First-principles data

crystal, case, method, remark, ²⁵Mg Fermi contact term a_iso [MHz], axial component b of the ²⁵Mg hyperfine tensor (A∥ = A_iso + 2b) [MHz]
MgO, "gallium substituting for magnesium next to sodium substituting for magnesium, charge -1, spin 1/2, about C2v symmetry, nucleus: Mg with 6 O at 2.05 to 2.11 Å, 4.24 Å from the atom with the most spin, mean of 2 alike", PBEsol on HSE06 geometries, this charge is never the stable one; the isotropic part lacks core polarization, -8.87, -0.27